Formula  Space group  Case  Method  Remark  Result
the reaction Ru(PF3)5(g) + 5 (CH3)3CNH2(g) → Ru(s) + 5 CH3CCH(g) + 5 HCN(g) + 5 PH3(g) + 15 HF(g)  -  -  r²SCAN+rVV10//rev-vdW-DF2  this method missed its lab check, putting depositions too far uphill  electronic energy of reaction 40.32 eV; thermodynamic driving force as ΔG of reaction at 200 °C, each gas at 1 bar 19.46 eV; thermodynamic driving force as ΔG of reaction at 300 °C, each gas at 1 bar 15.73 eV; thermodynamic driving force as ΔG of reaction at 400 °C, each gas at 1 bar 12.00 eV
β-silicon nitride  P63/m, no. 176  interstitial H complexed with a N vacancy (H_i–V_N), charge -2, Cs symmetry, local vibrational mode: the only one, mainly a stretch of Si-H  RPBE at r²SCAN's lattice  -  mode frequency (harmonic) 1848 1/cm
3C-silicon carbide  -  Ni replacing C (NiC), q = +2, off-site relaxation to a geometry resembling Ni_i + neighboring vacancy, w/o free-carrier scattering  HSE06 (partly with r²SCAN force constants) + T-matrix and Boltzmann transport  the same calculation in r2SCAN missed its lab check on dopants that give free carriers; the defect's scattering is probably a little low; may not be converged in the phonon mesh; from a small supercell, whose images affect the defect strongly  threshold defect concentration (10% decrease in lattice thermal conductivity κ_lat, 300 K) 1.7e+18 cm^-3; threshold defect concentration (50% decrease in lattice thermal conductivity κ_lat, 300 K) 3.2e+19 cm^-3
lone Au ad-atom on Ag(111)  -  -  r²SCAN+rVV10  -  nearest-neighbor Ag distance at the lowest-energy site 2.69 Å; elevation above the unadsorbed surface's outermost atom at the energetically lowest site 2.05 Å; atoms-in-molecules (AIM) charge at the lowest-energy site -0.31 e; adatom spin moment magnitude (Hirshfeld) at the preferred adsorption site 0.00 μB; hcp-hollow energy minus fcc-hollow energy 0.014 eV
tetragonal TiAlN2  I41/amd, no. 141  Co interstitial migration, ordered phase of the alloy  DFT (r2SCAN)  -  QB(Co, TS) from Bader charge analysis -0.15 e; magnetic moment of Co at the transition state 0.0 μB; V_rel (saddle point) 18.1 Å3; minimum Co-N distance at the transition state 1.74 Å; minimum Co-Ti distance at the transition state 1.90 Å; minimum Co-Al distance at the transition state 2.04 Å
amorphous InGaZnO4 (cooled at 3 K/ps)  -  Ga atom (bonded to 4 O; 2.73 Å from the defect) at an O vacancy (charge +2; the missing O was bonded to 1 In and 2 Ga; nearest metals Ga at 2.4 Å, Zn at 2.7 Å, Ga at 2.7 Å, In at 2.8 Å and Zn at 2.8 Å)  LAK on r²SCAN geometries  such values missed their lab check; a learned potential made the glass  quadrupole interaction constant C_Q of the ⁷¹Ga nucleus 18.9 MHz
pristine TiN(100)  -  surface Ti atom (bonded to 5 N, and to N of the adsorbate; 0.1 Å below the adsorbate-free surface's top heavy atom) beside intact adsorbed NF3, surface concentration Γ = 0.86 nm⁻²  r²SCAN ΔSCF on r²SCAN+rVV10 geometries  its lab check passed, but had no case like this; at best metastable, as a reacted form is lower  Ti 2p3/2 BE shift from the substrate signal -0.02 eV; Ti 2p3/2 CLS in the initial-state approximation, relative to the substrate peak 0.04 eV; relaxation contribution to the Ti 2p3/2 chemical shift with respect to the substrate peak -0.06 eV
diffusion of the interstitial H along the Σ13 (510)[001] symmetric tilt grain boundary in diamond-cubic Si  -  Q = -1  hybrid DFT (HSE06)  not checked against measurements; no finite-size charge correction  energy barrier to migration along [001] 0.68 eV; energy barrier to migration along [1-50] 0.68 eV; lowest activation energy for migration along the boundary minus that in the bulk 0.22 eV
gas-phase ion-pair formation e⁻ + SnHEt2 → SnHEt⁻ + C2H5⁺ + e⁻  -  -  ωB97M-V//ωB97X-D3(BJ)  not checked against measurements  thermochemical reaction threshold ΔE(0 K) 8.58 eV
amorphous SiO2 with a surface OH density of 4.1 nm⁻²  -  surface O atom (bonded to H and Si, and to Hf of the adsorbate; 0.6 Å below the adsorbate-free surface's top heavy atom) beside the adsorbed product of the step O-H* + (O)2Hf(NEtMe)2* → (O)3Hf(NEtMe)* + HNEtMe (earlier: Hf(NEtMe)4 binds at O-H and loses NEtMe as HNEtMe, then the grafted group loses NEtMe as HNEtMe to another O-H), surface concentration Γ = 0.69 nm⁻²  r²SCAN+rVV10  one small patch, and a learned potential made the glass; the surface is metastable, as it has a lower form; the product may have lower forms  oxygen–hydrogen bond length 0.97 Å; oxygen–silicon bond length 1.66 Å; O(surface)-Hf(adsorbate) bond distance 2.33 Å
magnesia  -  -  PBEsol (partly with r²SCAN force constants) + Boltzmann transport (3- and 4-phonon scattering)  not checked against measurements  κL (300 K, isotopically pure) 62.1 W m⁻¹ K⁻¹
sapphire (aluminum oxide)  -  Cr replacing Al (CrAl), charge 0, spin 3/2, about C3 symmetry, nucleus: Al with 6 O at 1.85 to 1.98 Å, 3.53 Å from the atom with the most spin, mean of 3 alike  hybrid DFT (HSE06)  the isotropic part lacks core polarization  isotropic component of the aluminum-27 hyperfine interaction 2.25 MHz; b(²⁷Al) = (A∥ − A_iso)/2 0.59 MHz
cubic elemental mercury  Im-3m, no. 229  -  DFT (r2SCAN)  the lattice has imaginary phonons at 295 K in one or more functionals  lattice parameter along the a axis 3.773 Å
Cl at the Σ3 (111)[1-10] symmetric tilt grain boundary in fcc Rh  -  substituting for Rh 2.2 Å from the boundary plane, one solute atom per 0.75 nm²  DFT (r2SCAN)  this method missed its lab check  dopant or impurity segregation energy, bulk Rh substitutional site as zero (negative if trapped) -0.05 eV
cubic STO  -  C replacing Sr (CSr)  hybrid DFT (HSE06)  a further charge may be stable  max. stable charge state q 2 e; lower limit of the stable charge states 0.00 e
the gas-phase dissociative electron attachment e⁻ + Sn(OH)(OiPr) → Sn(OH)⁻ + OiPr  -  -  CCSD(T)//ωB97X-D3(BJ)  not checked against measurements  thermochemical reaction threshold ΔE(0 K) 2.85 eV